{"compound": "bilayer of α-In2Se3 (fourfold side down) sliding from AbBcA BcCaB to AbBcA CaAbC stacking", "system": "anion positions in capital letters, lowest atomic plane first", "method": "rev-vdW-DF2", "remark": "not checked against measurements; a layer's own planes slip at some shifts, so it may keep its form only by symmetry", "lattice constant (fixed at the monolayer value) [Å]": 4.057}
{"compound": "5-layer stack of WS2 in AbA CaC AbA BaB AcA stacking", "system": "anion positions in capital letters, lowest atomic plane first", "method": "rev-vdW-DF2", "remark": "not checked against measurements", "lattice constant (fixed at the monolayer value) [Å]": 3.170, "per-interface interlayer cohesive energy [meV Å⁻²]": 22.62, "ΔV (top vacuum − bottom vacuum) [mV]": -61.2, "perpendicular 2D polarization P⊥ (positive from bottom to top) [pC/m]": -0.542}
{"compound": "a 7-layer stack of BN in Ab Bc Ca Ab Bc Ca Ab stacking", "system": "sites lettered from the bottom, anions in capitals", "method": "rev-vdW-DF2", "remark": "not checked against measurements", "lattice constant (fixed at the monolayer value) [Å]": 2.509, "per-interface interlayer cohesive energy [meV Å⁻²]": 21.47, "ΔV (top vacuum − bottom vacuum) [mV]": 842.7, "perpendicular 2D polarization P⊥ (positive from bottom to top) [pC/m]": 7.461}
{"compound": "stack of MoSe2, WSe2 and WSe2 (bottom to top) in AbA BcB AbA stacking", "system": "sites labeled bottom to top, uppercase for anions and lowercase for cations, strained to the same lattice parameter", "method": "r²SCAN+rVV10", "remark": "not checked against measurements", "in-plane lattice parameter a [Å]": 3.303, "biaxial strain in the MoSe2 layer [%]": 0.02, "biaxial strain in the WSe2 layer [%]": -0.01, "per-interface interlayer cohesive energy [meV Å⁻²]": 21.56, "ΔV (top vacuum − bottom vacuum) [mV]": 35.0, "perpendicular 2D polarization P⊥ (positive from bottom to top) [pC/m]": 0.310}
{"compound": "parallel-aligned 2L GaSe under interlayer sliding from AbbA-BccB to AbbA-CaaC stacking", "system": "anion positions in capital letters, lowest atomic plane first", "method": "optB86b-vdW", "remark": "not checked against measurements", "lattice constant (fixed at the monolayer value) [Å]": 3.773, "change in the vacuum-to-vacuum electric potential difference, top minus bottom [mV]": 48.6, "magnitude of ΔP_2D/2 on switching (out-of-plane dipole per unit area) [pC/m]": 0.215, "monolayer C11^2D [N/m]": 73.6, "monolayer C12^2D [N/m]": 16.7}
{"compound": "antiparallel (AP) bilayer with PtSe2 above ZrS2 in the sliding transition from initial AbC AcB to final AbC BaC stacking", "system": "sites labeled bottom to top, uppercase for anions and lowercase for cations, strained to the same lattice parameter", "method": "rev-vdW-DF2", "remark": "not checked against measurements", "in-plane lattice parameter a [Å]": 3.686, "change in the vacuum-to-vacuum electric potential difference, top minus bottom [mV]": -110.0, "magnitude of ΔP_2D/2 on switching (out-of-plane dipole per unit area) [pC/m]": 0.487}
{"compound": "5-layer MoS2 slab with the stacking sequence AbA BcB AbA BcB AbA", "system": "anion positions in capital letters, lowest atomic plane first", "method": "r²SCAN+rVV10", "lattice constant (fixed at the monolayer value) [Å]": 3.171, "ΔV (top vacuum − bottom vacuum) [mV]": 0.0, "perpendicular 2D polarization P⊥ (positive from bottom to top) [pC/m]": 0.000}
{"compound": "4-layer stack of GaS in AbbA BccB AbbA BccB stacking", "system": "anion positions in capital letters, lowest atomic plane first", "method": "DFT (LDA)", "remark": "not checked against measurements", "lattice constant (fixed at the monolayer value) [Å]": 3.532, "ΔV (top vacuum − bottom vacuum) [mV]": -22.8, "perpendicular 2D polarization P⊥ (positive from bottom to top) [pC/m]": -0.202}
{"compound": "a 4-layer stack of MoSe2 in AbA BaB AbA BaB stacking", "system": "sites lettered from the bottom, anions in capitals", "method": "r²SCAN+rVV10", "lattice constant (fixed at the monolayer value) [Å]": 3.302}
{"compound": "antiparallel (AP) bilayer with PtSe2 above HfSe2 in the sliding transition from initial AbC AcB to final AbC BaC stacking", "system": "sites labeled bottom to top, uppercase for anions and lowercase for cations, strained to the same lattice parameter", "method": "DFT (LDA)", "remark": "not checked against measurements", "in-plane lattice parameter a [Å]": 3.676, "change in the vacuum-to-vacuum electric potential difference, top minus bottom [mV]": -202.0, "magnitude of ΔP_2D/2 on switching (out-of-plane dipole per unit area) [pC/m]": 0.894, "sliding barrier (out of AbC AcB stacking) [meV per unit cell]": 30.76, "sliding barrier per area (out of AbC AcB stacking) [meV/Å²]": 2.628, "sliding barrier (out of AbC BaC stacking) [meV per unit cell]": 6.77}
{"compound": "a 4-layer stack of WSe2 in AbA BcB AbA BcB stacking", "system": "sites lettered from the bottom, anions in capitals", "method": "optB86b-vdW", "remark": "not checked against measurements", "lattice constant (fixed at the monolayer value) [Å]": 3.297, "per-interface interlayer cohesive energy [meV Å⁻²]": 24.79, "ΔV (top vacuum − bottom vacuum) [mV]": -50.5, "perpendicular 2D polarization P⊥ (positive from bottom to top) [pC/m]": -0.447}
{"compound": "a bilayer of WSSe (Se-W-S from the bottom) on WSSe (S-W-Se from the bottom) sliding from AbA BaB to AbA CbC stacking", "system": "sites lettered from the bottom, anions in capitals", "method": "r²SCAN+rVV10", "remark": "not checked against measurements", "lattice constant (fixed at the monolayer value) [Å]": 3.237, "magnitude of the electrostatic potential step across a lone WSSe layer on this lattice [V]": 0.716, "AbA BaB interlayer binding energy [meV Å⁻²]": 22.20, "sliding energy barrier from AbA BaB stacking [meV per unit cell]": 27.69, "sliding barrier per area (initial stacking AbA BaB) [meV Å⁻²]": 3.052, "barrier to interlayer slip out of AbA CbC stacking [meV per unit cell]": 1.94}
{"compound": "R-type H-MoTe2 homobilayer undergoing interlayer translation from AbA BcB to AbA CaC registry", "system": "layers pressed together at 2 GPa, registry given from bottom to top, anions as capital letters", "method": "r²SCAN+rVV10", "remark": "not checked against measurements", "lattice constant (fixed at the monolayer value) [Å]": 3.536, "change in the vacuum-to-vacuum electric potential difference, top minus bottom [mV]": 161.5, "magnitude of ΔP_2D/2 on switching (out-of-plane dipole per unit area) [pC/m]": 0.715, "sliding activation barrier Ea [meV per unit cell]": 35.78, "E_barrier/A for interlayer sliding [meV Å⁻²]": 3.304, "maximum interlayer shear stress [MPa]": 813}
{"compound": "ZrSe2 bilayer with antiparallel layers shifting laterally from AbC AcB to AbC BaC stacking order", "system": "strain: -4% biaxial, stacking order: bottom → top, anions: uppercase", "method": "optB86b-vdW", "remark": "not checked against measurements", "in-plane lattice constant held at that of the equally strained single layer [Å]": 3.613, "monolayer C11^2D [N/m]": 82.2, "monolayer C12^2D [N/m]": 24.1}
{"compound": "antiparallel (AP) bilayer with HfSe2 above ZrSe2 in the sliding transition from initial AbC AcB to final AbC BaC stacking", "system": "sites labeled bottom to top, uppercase for anions and lowercase for cations, strained to the same lattice parameter", "method": "rev-vdW-DF2", "remark": "not checked against measurements", "in-plane lattice parameter a [Å]": 3.751, "change in the vacuum-to-vacuum electric potential difference, top minus bottom [mV]": -171.1, "magnitude of ΔP_2D/2 on switching (out-of-plane dipole per unit area) [pC/m]": 0.758}
{"compound": "α-In2Se3-structured Ga2S3 single layer", "system": "-4% in-plane biaxial strain, relaxed starting from a polar phase, metal coordination number 4 in the lower sublayer and 6 in the upper", "method": "r²SCAN+rVV10", "remark": "not checked against measurements", "in-plane lattice parameter a [Å]": 3.449, "thickness measured from the bottom atomic plane to the top atomic plane [Å]": 6.05, "height of the middle anion above the metals' mean [Å]": 0.308, "perpendicular 2D polarization P⊥ (positive from bottom to top) [pC/m]": -14.99, "ΔV (vacuum above minus vacuum below) [V]": -1.693, "mean in-plane 2D stress (positive if tensile) [N/m]": -7.71}